Simulation summary

| Compound | Symmetry | Case | Functional | Result |
|---|---|---|---|---|
| antiperovskite Sc<sub>3</sub>InN | No. 221 | 4.5 GPa | r²SCAN-L | electronic DOS in a window of about ±0.2 eV centered on the Fermi energy 0.481 states/eV per atom |
| orthorhombic PbMgSe<sub>2</sub> | No. 59 | - | LDA | 50th-percentile optical transition energy 2.809 eV |
| orthorhombic CrHfTaC<sub>3</sub> | No. 44 | - | SevenNet-0 (machine-learned potential) | softest optical mode frequency at q = 0 (negative if unstable) 103.2 cm⁻¹ |
| LiRhSe2 | P-3m1 | at 8 GPa | HSE06 | computed bandgap 1.02 eV |